[PBEsol on HSE06 geometries] 3C-SiC (F-43m), interstitial Si, 3C polytype, charge +2, spin 1, about C3v symmetry, nucleus: C with 4 Si at 1.87 to 1.91 Å, 4.73 Å from the atom with the most spin, mean of 3 alike (remark: the ground state is unsure; the cell is far too small for this state): isotropic ¹³C hyperfine coupling constant = 9.93 MHz, ¹³C anisotropic hyperfine parameter b (A∥ = a + 2b) = 0.02 MHz, atomic spin population (Voronoi partitioning) = 0.006 electrons
[DD-PBE0 on HSE06 geometries] cubic diamond (carbon), substitutional Mo impurity, charge +1, spin 1/2, about C2v symmetry, nucleus: C with 4 C at 1.52 to 1.55 Å, 3.97 Å from the atom with the most spin, mean of 4 alike: isotropic ¹³C hyperfine coupling constant = 1.62 MHz, ¹³C anisotropic hyperfine parameter b (A∥ = a + 2b) = 0.50 MHz, atomic spin population (Voronoi partitioning) = 0.002 electrons
[r²SCAN on HSE06 geometries] β-Si3N4 (P63/m), C on Si's site next to Mg on Si's site, charge -1, spin 1/2, about C1 symmetry, nucleus: C with 3 N at 1.31 to 1.42 Å, part of the defect, 2.65 Å from the atom with the most spin (remark: in a test radical the isotropic part was over 25% off the all-electron value): isotropic ¹³C hyperfine coupling constant = 0.12 MHz, ¹³C anisotropic hyperfine parameter b (A∥ = a + 2b) = 0.64 MHz
[r²SCAN on HSE06 geometries] alpha-aluminum oxide, C-for-O substitution paired with a C-for-O substitution, charge +1, spin 1/2, about C1 symmetry, nucleus: C with 1 C at 1.32 Å and 3 Al at 2.02 to 2.09 Å, part of the defect and with the most spin (remark: in a test radical the isotropic part was over 25% off the all-electron value): isotropic ¹³C hyperfine coupling constant = 34.6 MHz, ¹³C anisotropic hyperfine parameter b (A∥ = a + 2b) = 37.8 MHz
[PBEsol on HSE06 geometries] 2H-aluminum nitride, Li-for-Al substitution paired with a C-for-N substitution, charge -2, spin 1/2, about C3v symmetry, nucleus: C with 3 Al at 1.89 Å and 1 Li at 2.21 Å, part of the defect and with the most spin: isotropic ¹³C hyperfine coupling constant = 43.1 MHz, ¹³C anisotropic hyperfine parameter b (A∥ = a + 2b) = 55.5 MHz, atomic spin population (Voronoi partitioning) = 0.642 electrons